Simulation summary

## amorphous Ga-Zn-O with Ga:Zn = 1:5, O atom (neighbours Zn at 1.96 Å (which has 4 O), Zn at 1.97 Å (4 O), Zn at 1.97 Å (4 O), Zn at 2.00 Å (4 O)), defect-free cell from quench 7, reconstructed into a lower-energy geometry, 1 eV spectral smearing, energy scale anchored to the experimental peak of ZnO
r2SCAN with a full core hole results
remark: such values missed their lab check; a learned potential made the glass
onset of the O K-edge absorption (where the cross-section reaches 0.25 Mb): 532.08 eV
centroid of the O K-edge absorption (over 528 to 548 eV): 538.59 eV
peak energy of the O K-edge absorption (1st of 3 peaks): 533.9 eV
peak energy of the O K-edge absorption (2nd of 3 peaks): 537.4 eV
peak energy of the O K-edge absorption (3rd of 3 peaks): 540.8 eV

## amorphous mixed oxide of indium, gallium and zinc in the atomic proportions 2:3:1, O atom (neighbours Ga at 1.96 Å (which has 4 O), Ga at 2.02 Å (5 O), In at 2.19 Å (6 O), In at 2.35 Å (6 O)), defect-free, melt-quenched sample 3, broadened by 1 eV, energy scale aligned to the experimental peak of ZnO
r2SCAN with a full core hole results
remark: such values missed their lab check; a learned potential made the glass
onset of the O K-edge absorption (where the cross-section reaches 0.25 Mb): 532.25 eV
centroid of the O K-edge absorption (over 528 to 548 eV): 538.26 eV
peak energy of the O K-edge absorption (1st of 2 peaks): 533.9 eV
peak energy of the O K-edge absorption (2nd of 2 peaks): 539.2 eV

## low-density amorphous InGaZnO₄ (5.53 g/cm³), O atom (of a hydroxyl; neighbours Ga at 1.90 Å (which has 5 O), Zn at 2.10 Å (4 O), Zn at 2.13 Å (4 O); H at 0.993 Å; 0.99 Å from the defect) at interstitial H (charge +1; as a hydroxyl; nearest metals Ga at 2.3 Å, Zn at 2.4 Å, Zn at 2.5 Å, Zn at 2.5 Å and Ga at 2.9 Å), 1 eV broadening applied, energy calibrant: measured ZnO peak
r2SCAN with a full core hole results
remark: such values missed their lab check; a learned potential made the glass
onset of the O K-edge absorption (where the cross-section reaches 0.25 Mb): 534.36 eV
centroid of the O K-edge absorption (over 528 to 548 eV): 539.47 eV
peak energy of the O K-edge absorption (the only peak): 537.5 eV

## amorphous In-Zn-O with In:Zn = 1:2, O atom (of a hydroxyl; neighbours Zn at 2.00 Å (which has 4 O), In at 2.17 Å (6 O), In at 2.24 Å (6 O); H at 1.020 Å; 1.02 Å from the defect) at interstitial H (charge +1; as a hydroxyl; nearest metals Zn at 2.3 Å, Zn at 2.4 Å, In at 2.4 Å, Zn at 2.4 Å and In at 2.8 Å), 1 eV broadening applied, energy calibrant: measured ZnO peak
LAK with a full core hole on r2SCAN geometries results
remark: such values missed their lab check; a learned potential made the glass
onset of the O K-edge absorption (where the cross-section reaches 0.25 Mb): 533.40 eV
centroid of the O K-edge absorption (over 528 to 548 eV): 539.59 eV
peak energy of the O K-edge absorption (1st of 2 peaks): 535.1 eV
peak energy of the O K-edge absorption (2nd of 2 peaks): 539.9 eV

## amorphous In-Ga oxide (In:Ga = 1:2), O atom (neighbours Ga at 1.88 Å (which has 5 O), Ga at 2.02 Å (6 O), In at 2.17 Å (6 O), In at 2.33 Å (6 O); 2.68 Å from the defect) at an O vacancy (charge +2; the missing O was bonded to 1 In and 2 Ga; nearest metals Ga at 2.1 Å, In at 2.1 Å, Ga at 2.2 Å, Ga at 2.6 Å and Ga at 3.4 Å), 1 eV broadening, energy scale calibrated to ZnO's measured peak
r2SCAN with a full core hole results
remark: such values missed their lab check; a learned potential made the glass; includes a lasting rearrangement of the glass
onset of the O K-edge absorption (where the cross-section reaches 0.25 Mb): 532.23 eV
centroid of the O K-edge absorption (over 528 to 548 eV): 538.76 eV
peak energy of the O K-edge absorption (1st of 3 peaks): 534.9 eV
peak energy of the O K-edge absorption (2nd of 3 peaks): 539.8 eV
peak energy of the O K-edge absorption (3rd of 3 peaks): 541.6 eV

## amorphous mixed oxide of indium, gallium and zinc in the atomic proportions 3:2:1, O atom (neighbours Ga at 1.86 Å (which has 4 O), In at 2.11 Å (5 O), In at 2.20 Å (6 O)), defect-free, melt-quenched sample 5, broadened by 1 eV, energy scale aligned to the experimental peak of ZnO
r2SCAN with a full core hole results
remark: such values missed their lab check; a learned potential made the glass
onset of the O K-edge absorption (where the cross-section reaches 0.25 Mb): 531.82 eV
centroid of the O K-edge absorption (over 528 to 548 eV): 538.24 eV
peak energy of the O K-edge absorption (1st of 4 peaks): 533.8 eV
peak energy of the O K-edge absorption (2nd of 4 peaks): 536.6 eV
peak energy of the O K-edge absorption (3rd of 4 peaks): 541.9 eV
peak energy of the O K-edge absorption (4th of 4 peaks): 544.2 eV

## amorphous mixed oxide of indium, gallium and zinc in the atomic proportions 2:1:1, O atom (neighbours In at 2.04 Å (which has 4 O), In at 2.16 Å (5 O), In at 2.17 Å (6 O)), defect-free, melt-quenched sample 7, broadened by 1 eV, energy scale aligned to the experimental peak of ZnO
LAK with a full core hole on r2SCAN geometries results
remark: such values missed their lab check; a learned potential made the glass
onset of the O K-edge absorption (where the cross-section reaches 0.25 Mb): 530.80 eV
centroid of the O K-edge absorption (over 528 to 548 eV): 538.09 eV
peak energy of the O K-edge absorption (1st of 4 peaks): 533.7 eV
peak energy of the O K-edge absorption (2nd of 4 peaks): 536.5 eV
peak energy of the O K-edge absorption (3rd of 4 peaks): 539.7 eV
peak energy of the O K-edge absorption (4th of 4 peaks): 544.7 eV

## amorphous In-Ga-O with In:Ga = 2:1, O atom (neighbours Ga at 1.86 Å (which has 4 O), Ga at 1.90 Å (5 O), In at 2.28 Å (6 O), In at 2.45 Å (6 O)), defect-free, melt-quenched sample 2, broadened by 1 eV, energy scale aligned to the experimental peak of ZnO
LAK with a full core hole on r2SCAN geometries results
remark: such values missed their lab check; a learned potential made the glass
onset of the O K-edge absorption (where the cross-section reaches 0.25 Mb): 532.52 eV
centroid of the O K-edge absorption (over 528 to 548 eV): 538.58 eV
peak energy of the O K-edge absorption (1st of 2 peaks): 534.8 eV
peak energy of the O K-edge absorption (2nd of 2 peaks): 538.6 eV